DFT results

| Formula | System | Theory | Remark | Result |
|---|---|---|---|---|
| two-atom system of uncharged Cd and Sb in free space | lowest electronic state found, spin-unrestricted | scalar-relativistic r2SCAN | - | 2M_S at R = 1.5 Å 1; 2M_S at R = 1.6 Å 1; 2M_S at R = 1.8 Å 1; 2M_S at R = 2 Å 1; 2M_S at R = 2.2 Å 1; 2M_S at R = 2.4 Å 1 |
| an isolated pair of neutral Mg and Si atoms | lowest electronic state found, spin-unrestricted | scalar-relativistic r2SCAN | - | 2M_S at R = 2 Å 2 |
| two-atom system of uncharged Mg and Tl in free space | lowest electronic state found, spin-unrestricted | scalar-relativistic CCSD(T) | unlike r2SCAN's | 2M_S at R = 1.8 Å 1 |
| an isolated pair of neutral Co and Nb atoms | lowest electronic state found, spin-unrestricted | scalar-relativistic r2SCAN | spin-contaminated, so the true ground state's may differ | 2M_S at R = 1 Å 2; 2M_S at R = 1.1 Å 0.00; 2M_S at R = 1.2 Å 0.00; 2M_S at R = 2 Å 2 |
| two-atom system of uncharged Na and Ga in free space | lowest electronic state found, spin-unrestricted | scalar-relativistic r2SCAN | - | 2M_S at R = 1.6 Å 2; 2M_S at R = 1.8 Å 2; 2M_S at R = 2 Å 2; 2M_S at R = 2.2 Å 2; 2M_S at R = 2.4 Å 2; 2M_S at R = 2.6 Å 2 |
| two-atom system of uncharged Au and Tl in free space | lowest electronic state found, spin-unrestricted | scalar-relativistic r2SCAN | spin-contaminated, so the true ground state's may differ | 2M_S at R = 0.5 Å 0.00 |
| two-atom system of uncharged Mo and Pd in free space | lowest electronic state found, spin-unrestricted | scalar-relativistic r2SCAN | - | 2M_S at R = 1.5 Å 2; 2M_S at R = 1.6 Å 4; 2M_S at R = 1.8 Å 4 |
| two-atom system of uncharged K and I in free space | lowest electronic state found, spin-unrestricted | scalar-relativistic r2SCAN | - | 2M_S at R = 0.25 Å 2; 2M_S at R = 0.35 Å 0.00; 2M_S at R = 0.4 Å 0.00; 2M_S at R = 0.45 Å 0.00; 2M_S at R = 0.5 Å 2; 2M_S at R = 0.6 Å 2 |
| an isolated pair of neutral Ar and Cu atoms | lowest electronic state found, spin-unrestricted | scalar-relativistic r2SCAN | - | 2M_S at R = 1.8 Å 1; 2M_S at R = 2 Å 1; 2M_S at R = 2.2 Å 1; 2M_S at R = 2.4 Å 1; 2M_S at R = 2.6 Å 1; 2M_S at R = 2.8 Å 1 |
| an isolated pair of neutral Li and Cs atoms | lowest electronic state found, spin-unrestricted | scalar-relativistic CCSD(T) | unlike r2SCAN's | 2M_S at R = 1 Å 0.00; 2M_S at R = 1.1 Å 0.00; 2M_S at R = 1.2 Å 0.00; 2M_S at R = 1.3 Å 0.00; 2M_S at R = 1.4 Å 0.00; 2M_S at R = 1.5 Å 0.00 |
| single uncharged cesium atom in free space | lowest spin-unrestricted state found | scalar-relativistic r2SCAN | - | net number of unpaired spins 1; highest occupied orbital energy -2.32 eV |
| an isolated pair of neutral Te and Bi atoms | lowest electronic state found, spin-unrestricted | scalar-relativistic Hartree-Fock | unlike r2SCAN's | 2M_S at R = 0.6 Å 3; 2M_S at R = 0.7 Å 3; 2M_S at R = 0.8 Å 5 |
| an isolated pair of neutral Mn and Hf atoms | lowest electronic state found, spin-unrestricted | scalar-relativistic r2SCAN | - | 2M_S at R = 0.3 Å 3; 2M_S at R = 0.35 Å 3; 2M_S at R = 0.4 Å 3; 2M_S at R = 0.45 Å 1; 2M_S at R = 0.5 Å 1; 2M_S at R = 0.6 Å 1 |
| two-atom system of uncharged Cd and Xe in free space | lowest electronic state found, spin-unrestricted | scalar-relativistic r2SCAN | spin-contaminated, so the true ground state's may differ | 2M_S at R = 0.6 Å 2 |
| two-atom system of uncharged Be and Ga in free space | lowest electronic state found, spin-unrestricted | scalar-relativistic PBE0 | unlike r2SCAN's | 2M_S at R = 1.8 Å 1 |
| two-atom system of uncharged Cl and Ar in free space | lowest electronic state found, spin-unrestricted | scalar-relativistic Hartree-Fock | unlike r2SCAN's | 2M_S at R = 0.7 Å 5; 2M_S at R = 0.8 Å 3 |
| two-atom system of uncharged Zr and Xe in free space | lowest electronic state found, spin-unrestricted | scalar-relativistic Hartree-Fock | unlike r2SCAN's | 2M_S at R = 2 Å 4 |
| two-atom system of uncharged Cl and Cu in free space | lowest electronic state found, spin-unrestricted | scalar-relativistic r2SCAN | - | 2M_S at R = 0.5 Å 0.00; 2M_S at R = 0.6 Å 0.00; 2M_S at R = 0.7 Å 0.00; 2M_S at R = 0.8 Å 0.00; 2M_S at R = 0.9 Å 0.00; 2M_S at R = 1 Å 0.00 |
| two-atom system of uncharged Sr and Zr in free space | lowest electronic state found, spin-unrestricted | scalar-relativistic Hartree-Fock | unlike r2SCAN's | 2M_S at R = 1.1 Å 4; 2M_S at R = 1.2 Å 4 |
| two-atom system of uncharged O and Cr in free space | lowest electronic state found, spin-unrestricted | scalar-relativistic Hartree-Fock | unlike r2SCAN's | 2M_S at R = 1.1 Å 4 |
| two-atom system of uncharged S and Ir in free space | lowest electronic state found, spin-unrestricted | scalar-relativistic MP2 | unlike r2SCAN's | 2M_S at R = 1.8 Å 1 |
| two-atom system of uncharged F and Bi in free space | lowest electronic state found, spin-unrestricted | scalar-relativistic CCSD(T) | unlike r2SCAN's | 2M_S at R = 0.35 Å 2 |
| two-atom system of uncharged H and Ir in free space | lowest electronic state found, spin-unrestricted | scalar-relativistic r2SCAN | - | 2M_S at R = 0.07 Å 2; 2M_S at R = 0.1 Å 2; 2M_S at R = 0.125 Å 2; 2M_S at R = 0.15 Å 2; 2M_S at R = 0.2 Å 2; 2M_S at R = 0.25 Å 2 |
| two-atom system of uncharged Zn and Ge in free space | lowest electronic state found, spin-unrestricted | scalar-relativistic r2SCAN | - | 2M_S at R = 1.2 Å 2; 2M_S at R = 1.3 Å 2; 2M_S at R = 1.4 Å 2; 2M_S at R = 1.5 Å 2; 2M_S at R = 1.6 Å 2; 2M_S at R = 1.8 Å 2 |
| an isolated pair of neutral S and Ti atoms | lowest electronic state found, spin-unrestricted | scalar-relativistic Hartree-Fock | unlike r2SCAN's | 2M_S at R = 1.4 Å 0.00 |
| two-atom system of uncharged Ar and Cd in free space | lowest electronic state found, spin-unrestricted | scalar-relativistic MP2 | unlike r2SCAN's | 2M_S at R = 0.4 Å 2; 2M_S at R = 0.6 Å 0.00 |
| an isolated pair of neutral Cr and Xe atoms | lowest electronic state found, spin-unrestricted | scalar-relativistic r2SCAN | - | 2M_S at R = 0.3 Å 0.00; 2M_S at R = 0.35 Å 2; 2M_S at R = 0.4 Å 4; 2M_S at R = 0.45 Å 2; 2M_S at R = 0.5 Å 2; 2M_S at R = 0.6 Å 2 |
| two-atom system of uncharged He and Cd in free space | lowest electronic state found, spin-unrestricted | scalar-relativistic ωB97M-V | unlike r2SCAN's | 2M_S at R = 0.3 Å 0.00 |
| an isolated pair of neutral Be and Nb atoms | lowest electronic state found, spin-unrestricted | scalar-relativistic Hartree-Fock | unlike r2SCAN's | 2M_S at R = 1.5 Å 5; 2M_S at R = 1.6 Å 5 |
| two-atom system of uncharged P and Cu in free space | lowest electronic state found, spin-unrestricted | scalar-relativistic CCSD(T) | unlike r2SCAN's | 2M_S at R = 0.8 Å 0.00 |
| two-atom system of uncharged Se and Os in free space | lowest electronic state found, spin-unrestricted | scalar-relativistic r2SCAN | - | 2M_S at R = 0.8 Å 2; 2M_S at R = 0.9 Å 2; 2M_S at R = 1 Å 2; 2M_S at R = 1.1 Å 2; 2M_S at R = 1.2 Å 0.00; 2M_S at R = 1.3 Å 0.00 |
| an isolated pair of neutral Ni and Ag atoms | lowest electronic state found, spin-unrestricted | scalar-relativistic r2SCAN | - | 2M_S at R = 0.7 Å 1; 2M_S at R = 0.8 Å 1; 2M_S at R = 0.9 Å 1; 2M_S at R = 1 Å 1; 2M_S at R = 1.1 Å 1; 2M_S at R = 1.2 Å 1 |